DFT results

1. 4H-silicon carbide, F–Ti complex (F_C–Ti_Si), 4H polytype, charge 0, spin 1/2, on the hexagonal site of Si and the quasi-cubic site of C, about Cs symmetry, nucleus: Ti with 3 C at 1.99 to 2.08 Å and 1 F at 2.02 Å, part of the defect and with the most spin: HSE06 (remark: not checked against measurements) ⁴⁷Ti QCC 22.1 MHz, asymmetry parameter of the electric-field-gradient (EFG) tensor 0.20
2. rutile (titanium dioxide), Ag substituting for Ti, charge -2, spin 1/2, about C2h symmetry, nucleus: Ti with 6 O at 1.85 to 2.00 Å, 3.58 Å from the atom with the most spin, mean of 4 alike: r2SCAN on HSE06 geometries (remark: not checked against measurements) ⁴⁷Ti QCC -30.3 MHz
3. antiferrodistortive STO, Ag substituting for Ti, charge 0, spin 1/2, about C1 symmetry, nucleus: Ti with 6 O at 1.87 to 2.05 Å, 3.96 Å from the atom with the most spin, mean of 2 alike: HSE06 (remark: not checked against measurements; this charge is never the stable one; some of the distortion may be the host's own) ⁴⁷Ti QCC -20.8 MHz, asymmetry parameter of the electric-field-gradient (EFG) tensor 0.36